Relaxed structures from a DFT study of SiH2I2 adsorbed on Si-terminated tetragonal WSi2(112) precovered with 14.5 Si per nm²

They can include metastable forms and reference structures, such as a clean host or a free molecule. Learned potentials proposed many of the starting structures, and made any amorphous part.

A slab (H2I2Si79W24), relaxed in rev-vdW-DF2 with the first 48 atoms held:
107
Lattice="12.8777 0 0 -3.2607 9.6582 0 0 0 30" pbc="T T F"
Si 3.079 3.092 6
Si 9.518 3.092 6
Si -0.154 6.311 6
Si 6.285 6.311 6
Si 3.051 9.531 6
Si 9.49 9.531 6
Si 5.51 2.3 6.67
Si 11.949 2.3 6.67
Si 2.276 5.519 6.67
Si 8.715 5.519 6.67
Si -0.957 8.739 6.67
Si 5.482 8.739 6.67
W 1.479 1.485 7.321
W 7.918 1.485 7.321
W 4.685 4.705 7.321
W 11.124 4.705 7.321
W 1.451 7.924 7.321
W 7.89 7.924 7.321
Si 3.887 0.671 7.973
Si 10.326 0.671 7.973
Si 0.654 3.89 7.973
Si 7.093 3.89 7.973
Si 3.86 7.109 7.973
Si 10.299 7.109 7.973
Si 3.085 3.098 8.643
Si 9.524 3.098 8.643
Si -0.148 6.317 8.643
Si 6.29 6.317 8.643
Si 3.057 9.537 8.643
Si 9.496 9.537 8.643
W 5.493 2.283 9.294
W 11.932 2.283 9.294
W 2.26 5.503 9.294
W 8.699 5.503 9.294
W -0.973 8.722 9.294
W 5.465 8.722 9.294
Si 1.462 1.468 9.946
Si 7.901 1.468 9.946
Si 4.668 4.688 9.946
Si 11.107 4.688 9.946
Si 1.435 7.907 9.946
Si 7.874 7.907 9.946
Si 3.893 0.676 10.616
Si 10.332 0.676 10.616
Si 0.66 3.896 10.616
Si 7.099 3.896 10.616
Si 3.866 7.115 10.616
Si 10.304 7.115 10.616
W 3.084 3.093 11.335
W 9.518 3.091 11.272
W -0.17 6.319 11.285
W 6.29 6.316 11.328
W 3.049 9.517 11.284
W 9.493 9.533 11.254
Si 5.503 2.265 11.88
Si 11.921 2.291 11.907
Si 2.258 5.497 11.933
Si 8.708 5.512 11.897
Si -1.011 8.723 11.917
Si 5.471 8.717 11.907
Si 1.459 1.462 12.62
Si 4.665 4.692 12.646
Si 7.942 8.005 12.553
Si 7.93 1.46 12.662
Si 11.097 4.703 12.664
Si 1.423 7.935 12.669
W 3.908 0.689 13.231
W 10.352 0.696 13.245
W 0.638 3.92 13.232
W 7.118 3.866 13.178
W 3.843 7.126 13.272
W 10.288 7.12 13.321
Si -0.241 6.332 13.837
Si 9.537 3.122 13.86
Si 6.284 6.206 13.92
Si 3.034 9.539 13.886
Si 2.951 2.972 13.985
Si -0.485 1.844 14.396
Si 5.445 2.478 14.464
Si 8.657 5.478 14.492
Si -1.186 9.018 14.511
Si 5.396 9.007 14.48
Si 1.977 5.913 14.561
Si 8.627 8.638 14.867
Si -0.619 4.073 15.614
Si 4.675 6.087 15.676
Si 4.603 0.383 15.787
Si 9.555 1.469 15.792
Si 7.656 3.212 15.776
Si 10.736 6.009 15.804
Si 3.286 8.072 16.042
Si 3.854 3.862 16.058
Si 7.06 7.163 16.092
Si 0.119 0.549 16.29
Si 1.576 4.556 16.577
Si -0.677 7.604 16.821
Si 2.366 0.203 16.888
Si 5.558 2.35 16.924
Si 8.538 5.331 16.906
Si 5.432 8.948 16.879
Si 11.491 2.266 17.032
Si 1.522 6.822 17.059
I 9.038 8.414 19.491
I 1.903 2.039 19.826
H 11.575 1.825 20.306
Si -0.165 0.916 20.595
H 0.017 0.66 22.047

A slab (H2I2Si79W24), relaxed in rev-vdW-DF2 with the first 48 atoms held:
107
Lattice="12.8777 0 0 -3.2607 9.6582 0 0 0 30" pbc="T T F"
Si 3.079 3.092 6
Si 9.518 3.092 6
Si -0.154 6.311 6
Si 6.285 6.311 6
Si 3.051 9.531 6
Si 9.49 9.531 6
Si 5.51 2.3 6.67
Si 11.949 2.3 6.67
Si 2.276 5.519 6.67
Si 8.715 5.519 6.67
Si -0.957 8.739 6.67
Si 5.482 8.739 6.67
W 1.479 1.485 7.321
W 7.918 1.485 7.321
W 4.685 4.705 7.321
W 11.124 4.705 7.321
W 1.451 7.924 7.321
W 7.89 7.924 7.321
Si 3.887 0.671 7.973
Si 10.326 0.671 7.973
Si 0.654 3.89 7.973
Si 7.093 3.89 7.973
Si 3.86 7.109 7.973
Si 10.299 7.109 7.973
Si 3.085 3.098 8.643
Si 9.524 3.098 8.643
Si -0.148 6.317 8.643
Si 6.29 6.317 8.643
Si 3.057 9.537 8.643
Si 9.496 9.537 8.643
W 5.493 2.283 9.294
W 11.932 2.283 9.294
W 2.26 5.503 9.294
W 8.699 5.503 9.294
W -0.973 8.722 9.294
W 5.465 8.722 9.294
Si 1.462 1.468 9.946
Si 7.901 1.468 9.946
Si 4.668 4.688 9.946
Si 11.107 4.688 9.946
Si 1.435 7.907 9.946
Si 7.874 7.907 9.946
Si 3.893 0.676 10.616
Si 10.332 0.676 10.616
Si 0.66 3.896 10.616
Si 7.099 3.896 10.616
Si 3.866 7.115 10.616
Si 10.304 7.115 10.616
W 9.487 9.531 11.237
W 3.085 3.093 11.331
W 9.516 3.084 11.258
W -0.157 6.323 11.276
W 6.28 6.318 11.335
W 3.044 9.515 11.306
Si 5.511 2.259 11.897
Si 11.925 2.279 11.914
Si 2.258 5.501 11.919
Si 8.716 5.508 11.889
Si -1.029 8.748 11.933
Si 5.47 8.712 11.92
Si 1.439 1.462 12.598
Si 4.694 4.712 12.629
Si 11.103 4.679 12.646
Si 7.953 7.995 12.566
Si 7.927 1.461 12.684
Si 1.423 7.933 12.678
W 10.363 0.702 13.23
W 0.648 3.908 13.198
W 7.142 3.875 13.186
W 10.321 7.098 13.244
W 3.871 0.709 13.261
W 3.833 7.117 13.325
Si 9.565 3.12 13.849
Si -0.205 6.249 13.817
Si 6.342 6.228 13.942
Si 3.011 9.525 13.934
Si 2.971 3.076 13.976
Si -0.502 1.839 14.465
Si 5.436 2.585 14.485
Si 8.747 5.5 14.485
Si -0.826 8.563 14.53
Si 5.382 9.064 14.484
Si 2.067 5.692 14.581
Si 8.842 8.764 14.765
Si 2.684 1.253 15.61
Si -0.464 4.126 15.656
Si 4.796 6.011 15.718
Si 9.668 1.473 15.801
Si 7.777 3.299 15.788
Si -2.029 6.098 15.835
Si 4.926 0.452 15.998
Si 7.208 7.251 16.033
Si 3.441 7.928 16.032
Si 3.808 3.855 16.17
Si 0.472 0.534 16.308
Si 1.595 4.74 16.834
Si 1.335 7.04 16.77
Si 5.693 2.526 16.948
Si 8.655 5.399 16.907
Si -0.872 8.053 16.884
Si 5.531 8.958 16.882
Si 11.705 2.22 16.979
I 2.517 1.871 19.532
I 2.409 8.918 19.557
H -0.748 8.316 20.086
Si 0.157 9.437 20.447
H 0.318 9.606 21.915

A slab (H2I2Si79W24), relaxed in rev-vdW-DF2 with the first 48 atoms held:
107
Lattice="12.8777 0 0 -3.2607 9.6582 0 0 0 30" pbc="T T F"
Si 3.079 3.092 6
Si 9.518 3.092 6
Si -0.154 6.311 6
Si 6.285 6.311 6
Si 3.051 9.531 6
Si 9.49 9.531 6
Si 5.51 2.3 6.67
Si 11.949 2.3 6.67
Si 2.276 5.519 6.67
Si 8.715 5.519 6.67
Si -0.957 8.739 6.67
Si 5.482 8.739 6.67
W 1.479 1.485 7.321
W 7.918 1.485 7.321
W 4.685 4.705 7.321
W 11.124 4.705 7.321
W 1.451 7.924 7.321
W 7.89 7.924 7.321
Si 3.887 0.671 7.973
Si 10.326 0.671 7.973
Si 0.654 3.89 7.973
Si 7.093 3.89 7.973
Si 3.86 7.109 7.973
Si 10.299 7.109 7.973
Si 3.085 3.098 8.643
Si 9.524 3.098 8.643
Si -0.148 6.317 8.643
Si 6.29 6.317 8.643
Si 3.057 9.537 8.643
Si 9.496 9.537 8.643
W 5.493 2.283 9.294
W 11.932 2.283 9.294
W 2.26 5.503 9.294
W 8.699 5.503 9.294
W -0.973 8.722 9.294
W 5.465 8.722 9.294
Si 1.462 1.468 9.946
Si 7.901 1.468 9.946
Si 4.668 4.688 9.946
Si 11.107 4.688 9.946
Si 1.435 7.907 9.946
Si 7.874 7.907 9.946
Si 3.893 0.676 10.616
Si 10.332 0.676 10.616
Si 0.66 3.896 10.616
Si 7.099 3.896 10.616
Si 3.866 7.115 10.616
Si 10.304 7.115 10.616
W 3.084 3.094 11.333
W 9.517 3.091 11.272
W -0.17 6.318 11.287
W 6.29 6.316 11.326
W 3.049 9.517 11.283
W 9.492 9.533 11.254
Si 5.502 2.265 11.88
Si 11.92 2.29 11.909
Si 2.258 5.497 11.935
Si 8.709 5.513 11.896
Si -1.009 8.722 11.916
Si 5.471 8.717 11.907
Si 7.942 8.005 12.55
Si 1.452 1.465 12.62
Si 4.664 4.693 12.648
Si 7.93 1.462 12.659
Si 11.097 4.702 12.668
Si 1.422 7.936 12.669
W 3.903 0.691 13.225
W 10.352 0.697 13.245
W 0.638 3.917 13.234
W 7.119 3.866 13.178
W 3.845 7.127 13.276
W 10.29 7.124 13.325
Si -0.24 6.334 13.843
Si 9.534 3.122 13.862
Si 6.285 6.206 13.917
Si 3.032 9.538 13.881
Si 2.957 2.977 13.977
Si -0.491 1.835 14.411
Si 5.445 2.47 14.459
Si 8.656 5.481 14.486
Si 5.392 9.014 14.481
Si -1.238 9.083 14.51
Si 1.981 5.915 14.557
Si 8.615 8.632 14.86
Si -0.62 4.066 15.611
Si 4.693 6.085 15.689
Si 4.608 0.37 15.774
Si 9.551 1.475 15.798
Si 7.645 3.218 15.781
Si 10.739 5.995 15.802
Si 3.87 3.858 16.049
Si 3.287 8.061 16.035
Si 7.061 7.164 16.092
Si 0.133 0.524 16.301
Si 1.587 4.542 16.554
Si -0.658 7.571 16.809
Si 2.38 0.172 16.925
Si 5.553 2.336 16.914
Si 8.541 5.338 16.893
Si 5.431 8.945 16.879
Si 11.506 2.254 17.033
Si 1.542 6.803 17.081
I 5.447 5.318 19.559
I 8.298 2.338 19.698
H 8.619 5.528 20.228
Si 7.566 4.53 20.544
H 7.337 4.391 22.006

A slab (H2I2Si79W24), relaxed in rev-vdW-DF2 with the first 48 atoms held:
107
Lattice="12.8777 0 0 -3.2607 9.6582 0 0 0 30" pbc="T T F"
Si 3.079 3.092 6
Si 9.518 3.092 6
Si -0.154 6.311 6
Si 6.285 6.311 6
Si 3.051 9.531 6
Si 9.49 9.531 6
Si 5.51 2.3 6.67
Si 11.949 2.3 6.67
Si 2.276 5.519 6.67
Si 8.715 5.519 6.67
Si -0.957 8.739 6.67
Si 5.482 8.739 6.67
W 1.479 1.485 7.321
W 7.918 1.485 7.321
W 4.685 4.705 7.321
W 11.124 4.705 7.321
W 1.451 7.924 7.321
W 7.89 7.924 7.321
Si 3.887 0.671 7.973
Si 10.326 0.671 7.973
Si 0.654 3.89 7.973
Si 7.093 3.89 7.973
Si 3.86 7.109 7.973
Si 10.299 7.109 7.973
Si 3.085 3.098 8.643
Si 9.524 3.098 8.643
Si -0.148 6.317 8.643
Si 6.29 6.317 8.643
Si 3.057 9.537 8.643
Si 9.496 9.537 8.643
W 5.493 2.283 9.294
W 11.932 2.283 9.294
W 2.26 5.503 9.294
W 8.699 5.503 9.294
W -0.973 8.722 9.294
W 5.465 8.722 9.294
Si 1.462 1.468 9.946
Si 7.901 1.468 9.946
Si 4.668 4.688 9.946
Si 11.107 4.688 9.946
Si 1.435 7.907 9.946
Si 7.874 7.907 9.946
Si 3.893 0.676 10.616
Si 10.332 0.676 10.616
Si 0.66 3.896 10.616
Si 7.099 3.896 10.616
Si 3.866 7.115 10.616
Si 10.304 7.115 10.616
W 9.487 9.531 11.236
W 3.085 3.093 11.334
W 9.516 3.084 11.259
W -0.157 6.324 11.277
W 6.281 6.317 11.334
W 3.044 9.515 11.305
Si 5.511 2.258 11.898
Si 11.926 2.279 11.913
Si 2.258 5.501 11.918
Si 8.716 5.507 11.89
Si -1.03 8.747 11.935
Si 5.47 8.713 11.918
Si 1.438 1.462 12.598
Si 4.695 4.712 12.629
Si 11.103 4.679 12.646
Si 7.953 7.995 12.565
Si 7.927 1.459 12.686
Si 1.424 7.933 12.676
W 10.366 0.702 13.228
W 0.648 3.91 13.199
W 7.141 3.872 13.191
W 10.319 7.097 13.245
W 3.869 0.706 13.261
W 3.838 7.117 13.319
Si -0.206 6.252 13.817
Si 9.565 3.12 13.85
Si 6.341 6.228 13.939
Si 3.015 9.521 13.932
Si 2.972 3.078 13.981
Si -0.502 1.841 14.466
Si 5.438 2.574 14.488
Si 8.746 5.498 14.488
Si -0.843 8.566 14.539
Si 5.391 9.056 14.479
Si 2.069 5.702 14.576
Si 8.841 8.762 14.767
Si 2.677 1.253 15.604
Si -0.466 4.131 15.658
Si 4.8 6.005 15.719
Si 9.668 1.471 15.798
Si 7.771 3.295 15.793
Si -2.032 6.103 15.837
Si 4.919 0.44 15.984
Si 7.208 7.253 16.029
Si 3.458 7.92 16.031
Si 3.807 3.851 16.178
Si 0.47 0.532 16.314
Si 1.335 7.056 16.748
Si 1.597 4.754 16.826
Si 8.65 5.399 16.911
Si -0.881 8.058 16.901
Si 5.539 8.955 16.876
Si 11.702 2.223 16.977
Si 5.691 2.508 16.955
I 5.145 5.862 19.532
I 2.381 8.879 19.577
H 1.944 5.702 20.081
Si 3.016 6.658 20.461
H 3.167 6.799 21.932

A slab (H2I2Si79W24), relaxed in rev-vdW-DF2 with the first 48 atoms held:
107
Lattice="12.8777 0 0 -3.2607 9.6582 0 0 0 30" pbc="T T F"
Si 3.079 3.092 6
Si 9.518 3.092 6
Si -0.154 6.311 6
Si 6.285 6.311 6
Si 3.051 9.531 6
Si 9.49 9.531 6
Si 5.51 2.3 6.67
Si 11.949 2.3 6.67
Si 2.276 5.519 6.67
Si 8.715 5.519 6.67
Si -0.957 8.739 6.67
Si 5.482 8.739 6.67
W 1.479 1.485 7.321
W 7.918 1.485 7.321
W 4.685 4.705 7.321
W 11.124 4.705 7.321
W 1.451 7.924 7.321
W 7.89 7.924 7.321
Si 3.887 0.671 7.973
Si 10.326 0.671 7.973
Si 0.654 3.89 7.973
Si 7.093 3.89 7.973
Si 3.86 7.109 7.973
Si 10.299 7.109 7.973
Si 3.085 3.098 8.643
Si 9.524 3.098 8.643
Si -0.148 6.317 8.643
Si 6.29 6.317 8.643
Si 3.057 9.537 8.643
Si 9.496 9.537 8.643
W 5.493 2.283 9.294
W 11.932 2.283 9.294
W 2.26 5.503 9.294
W 8.699 5.503 9.294
W -0.973 8.722 9.294
W 5.465 8.722 9.294
Si 1.462 1.468 9.946
Si 7.901 1.468 9.946
Si 4.668 4.688 9.946
Si 11.107 4.688 9.946
Si 1.435 7.907 9.946
Si 7.874 7.907 9.946
Si 3.893 0.676 10.616
Si 10.332 0.676 10.616
Si 0.66 3.896 10.616
Si 7.099 3.896 10.616
Si 3.866 7.115 10.616
Si 10.304 7.115 10.616
W 3.087 3.089 11.327
W 9.514 3.093 11.267
W -0.168 6.321 11.293
W 6.292 6.319 11.322
W 3.048 9.518 11.285
W 9.495 9.531 11.257
Si 5.504 2.265 11.884
Si 11.915 2.283 11.903
Si 2.261 5.492 11.918
Si 8.71 5.518 11.896
Si -1.006 8.723 11.924
Si 5.475 8.72 11.909
Si 1.463 1.468 12.626
Si 4.665 4.687 12.645
Si 7.94 8.005 12.556
Si 7.919 1.46 12.674
Si 11.099 4.701 12.668
Si 1.417 7.934 12.693
W 10.345 0.698 13.249
W 0.638 3.908 13.197
W 7.117 3.876 13.176
W 3.852 7.115 13.246
W 3.913 0.704 13.252
W 10.3 7.124 13.325
Si 9.536 3.123 13.85
Si 6.276 6.208 13.914
Si -0.217 6.326 13.864
Si 3.023 9.519 13.891
Si 2.944 3.019 14.002
Si -0.506 1.895 14.409
Si 5.416 2.533 14.47
Si 8.681 5.473 14.482
Si 2.049 5.796 14.481
Si 5.35 9.033 14.483
Si -1.199 9.05 14.52
Si 8.598 8.634 14.857
Si -0.487 4.128 15.661
Si 4.605 6.212 15.669
Si 4.558 0.439 15.824
Si 9.593 1.508 15.794
Si 7.667 3.228 15.767
Si 10.772 5.992 15.801
Si 3.844 3.955 16.115
Si 7.048 7.144 16.077
Si 0.147 0.548 16.233
Si 3.199 8.207 16.267
Si 1.652 4.841 16.63
Si 2.359 0.119 16.932
Si 5.556 2.41 16.92
Si 8.55 5.328 16.879
Si -0.613 7.517 16.904
Si 5.458 8.971 16.865
Si 11.558 2.29 17.029
Si 1.607 7.001 17.548
H 9.259 8.102 18.079
Si 9.477 7.931 19.543
I -1.635 6.209 19.82
H -2.906 9.171 20.197
I 7.379 7.23 20.584

A slab (H2I2Si79W24), relaxed in rev-vdW-DF2 with the first 48 atoms held:
107
Lattice="12.8777 0 0 -3.2607 9.6582 0 0 0 30" pbc="T T F"
Si 3.079 3.092 6
Si 9.518 3.092 6
Si -0.154 6.311 6
Si 6.285 6.311 6
Si 3.051 9.531 6
Si 9.49 9.531 6
Si 5.51 2.3 6.67
Si 11.949 2.3 6.67
Si 2.276 5.519 6.67
Si 8.715 5.519 6.67
Si -0.957 8.739 6.67
Si 5.482 8.739 6.67
W 1.479 1.485 7.321
W 7.918 1.485 7.321
W 4.685 4.705 7.321
W 11.124 4.705 7.321
W 1.451 7.924 7.321
W 7.89 7.924 7.321
Si 3.887 0.671 7.973
Si 10.326 0.671 7.973
Si 0.654 3.89 7.973
Si 7.093 3.89 7.973
Si 3.86 7.109 7.973
Si 10.299 7.109 7.973
Si 3.085 3.098 8.643
Si 9.524 3.098 8.643
Si -0.148 6.317 8.643
Si 6.29 6.317 8.643
Si 3.057 9.537 8.643
Si 9.496 9.537 8.643
W 5.493 2.283 9.294
W 11.932 2.283 9.294
W 2.26 5.503 9.294
W 8.699 5.503 9.294
W -0.973 8.722 9.294
W 5.465 8.722 9.294
Si 1.462 1.468 9.946
Si 7.901 1.468 9.946
Si 4.668 4.688 9.946
Si 11.107 4.688 9.946
Si 1.435 7.907 9.946
Si 7.874 7.907 9.946
Si 3.893 0.676 10.616
Si 10.332 0.676 10.616
Si 0.66 3.896 10.616
Si 7.099 3.896 10.616
Si 3.866 7.115 10.616
Si 10.304 7.115 10.616
W 9.49 9.535 11.231
W 3.086 3.095 11.301
W 9.511 3.078 11.255
W -0.151 6.332 11.318
W 6.284 6.316 11.323
W 3.041 9.513 11.318
Si 5.501 2.255 11.901
Si 11.917 2.276 11.906
Si 2.264 5.506 11.915
Si 8.716 5.495 11.886
Si -1.016 8.74 11.946
Si 5.468 8.711 11.92
Si 1.447 1.492 12.573
Si 4.691 4.697 12.631
Si 7.952 7.998 12.551
Si 7.912 1.453 12.698
Si 11.099 4.668 12.651
Si 1.437 7.95 12.689
W 10.358 0.695 13.229
W 0.657 3.918 13.177
W 7.133 3.872 13.194
W 10.301 7.088 13.235
W 3.857 0.729 13.268
W 3.859 7.104 13.324
Si 9.561 3.111 13.844
Si 6.342 6.248 13.918
Si -0.198 6.252 13.884
Si 2.975 3.101 13.972
Si 2.957 9.498 14.011
Si -0.52 1.909 14.434
Si 5.421 2.57 14.5
Si 2.243 5.531 14.524
Si 8.694 5.518 14.472
Si -1.173 8.857 14.49
Si 5.353 9.073 14.484
Si 8.794 8.718 14.767
Si 2.726 1.375 15.691
Si -0.365 4.137 15.676
Si 10.86 5.944 15.746
Si 4.88 5.968 15.742
Si 9.714 1.46 15.794
Si 7.787 3.279 15.796
Si 7.229 7.242 16.048
Si 0.475 0.595 16.146
Si -0.147 7.448 16.053
Si 3.554 7.853 16.082
Si 4.841 0.349 16.161
Si 3.781 3.883 16.298
Si 1.694 5.107 16.798
Si 5.676 2.487 16.935
Si 8.679 5.399 16.896
Si 5.591 8.944 16.877
Si 11.751 2.237 16.989
Si 1.703 7.476 17.538
H -1.378 8.356 18.18
Si -1.751 8.94 19.502
I 2.366 1.59 19.559
I 8.682 8.81 19.69
H -1.146 8.198 20.639

A slab (Si78W24), relaxed in rev-vdW-DF2 with the first 48 atoms held:
102
Lattice="12.8777 0 0 -3.2607 9.6582 0 0 0 30" pbc="T T F"
Si 3.079 3.092 6
Si 9.518 3.092 6
Si -0.154 6.311 6
Si 6.285 6.311 6
Si 3.051 9.531 6
Si 9.49 9.531 6
Si 5.51 2.3 6.67
Si 11.949 2.3 6.67
Si 2.276 5.519 6.67
Si 8.715 5.519 6.67
Si -0.957 8.739 6.67
Si 5.482 8.739 6.67
W 1.479 1.485 7.321
W 7.918 1.485 7.321
W 4.685 4.705 7.321
W 11.124 4.705 7.321
W 1.451 7.924 7.321
W 7.89 7.924 7.321
Si 3.887 0.671 7.973
Si 10.326 0.671 7.973
Si 0.654 3.89 7.973
Si 7.093 3.89 7.973
Si 3.86 7.109 7.973
Si 10.299 7.109 7.973
Si 3.085 3.098 8.643
Si 9.524 3.098 8.643
Si -0.148 6.317 8.643
Si 6.29 6.317 8.643
Si 3.057 9.537 8.643
Si 9.496 9.537 8.643
W 5.493 2.283 9.294
W 11.932 2.283 9.294
W 2.26 5.503 9.294
W 8.699 5.503 9.294
W -0.973 8.722 9.294
W 5.465 8.722 9.294
Si 1.462 1.468 9.946
Si 7.901 1.468 9.946
Si 4.668 4.688 9.946
Si 11.107 4.688 9.946
Si 1.435 7.907 9.946
Si 7.874 7.907 9.946
Si 3.893 0.676 10.616
Si 10.332 0.676 10.616
Si 0.66 3.896 10.616
Si 7.099 3.896 10.616
Si 3.866 7.115 10.616
Si 10.304 7.115 10.616
W 9.49 9.535 11.23
W 3.085 3.095 11.3
W 9.511 3.078 11.255
W -0.152 6.332 11.318
W 6.284 6.316 11.322
W 3.041 9.513 11.319
Si 5.501 2.256 11.9
Si 11.918 2.276 11.907
Si 2.263 5.505 11.914
Si 8.717 5.495 11.886
Si -1.016 8.741 11.945
Si 5.468 8.712 11.919
Si 1.447 1.491 12.572
Si 4.69 4.698 12.631
Si 7.952 7.998 12.55
Si 7.913 1.454 12.699
Si 11.1 4.668 12.653
Si 1.436 7.95 12.692
W 10.361 0.696 13.229
W 0.656 3.916 13.179
W 7.132 3.872 13.195
W 10.303 7.09 13.235
W 3.857 0.73 13.271
W 3.86 7.104 13.324
Si 9.562 3.114 13.844
Si 6.34 6.248 13.915
Si -0.195 6.256 13.887
Si 2.974 3.103 13.974
Si 2.964 9.498 14.008
Si -0.508 1.892 14.443
Si 5.417 2.575 14.498
Si 2.242 5.532 14.521
Si 8.694 5.522 14.469
Si -1.17 8.854 14.49
Si 5.36 9.068 14.484
Si 8.801 8.722 14.763
Si 2.722 1.376 15.687
Si -0.363 4.142 15.675
Si 4.872 5.974 15.737
Si 9.711 1.466 15.792
Si 7.786 3.282 15.795
Si 10.859 5.945 15.75
Si 7.227 7.245 16.038
Si 4.848 0.36 16.145
Si -0.155 7.456 16.067
Si 3.555 7.864 16.091
Si 0.481 0.581 16.177
Si 3.779 3.889 16.3
Si 1.694 5.113 16.794
Si 5.677 2.493 16.933
Si 8.677 5.401 16.889
Si 5.598 8.949 16.875
Si 11.749 2.243 16.982
Si 1.699 7.471 17.541
